formula & space group & case & method & remark & formation energy [eV] \\
\hline
Ga$_{3}$AlAs$_{4}$ & Amm2 & neutral native As interstitial (As$_\text{i}$), relative to the pure elements, supercell of 32 atoms & PBEsol & - & 3.16 \\
HfCoNiSi2 & I-4m2 & neutral Si-on-Ni antisite, 25-atom cell, from the pure elements & PBE & - & 1.42 \\
Ti$_{2}$BSn & P6$_{3}$/mmc & neutral vacant Ti site (Va$_\text{Ti}$), relative to the pure elements, supercell of 32 atoms & PBE & doubtful: it includes the strain energy of another functional's geometry & 5.15 \\
BiSbSeTe$_{2}$ & - & neutral Te antisite on the Se site (Te$_\text{Se}$) in a sheet, relative to the pure elements, supercell of 35 atoms & PBE & - & 0.42 \\